{"formula": "(110)-oriented SiCO4 surface", "sg": "C222_1", "case": "9.0 Å film", "xc": "HSE", "IP [eV]": 10.41}
{"formula": "TaNbO5", "sg": "Pmn21", "case": "(100) surface, 9.6 Å film", "xc": "GGA-PBE", "IP [eV]": 6.22}
{"formula": "MoSTe", "sg": "P-3m1", "case": "2D sheet, 3 layers", "xc": "optB88-vdW", "remark": "doubtful", "IP [eV]": 3.76}
{"formula": "(11-20)-oriented AlBAs2 surface", "sg": "R3m", "case": "9.1 Å film", "xc": "GGA-PBE", "IP [eV]": 4.87}
{"formula": "(11-20)-oriented SnSi2Ge3 surface", "sg": "P3m1", "case": "8.1 Å film, hydrogen-capped", "xc": "GGA-PBE", "IP [eV]": 4.54}
{"formula": "BN", "sg": "F-43m", "case": "(110) surface, 6.4 Å film", "xc": "GGA-PBE", "IP [eV]": 6.53}
{"formula": "(110)-oriented LaSO surface", "sg": "Cmce", "case": "5.4 Å film", "xc": "r²SCAN", "IP [eV]": 4.17}
{"formula": "(100)-oriented α-LiSiNO surface", "case": "13.1 Å film", "xc": "r²SCAN", "IP [eV]": 6.18}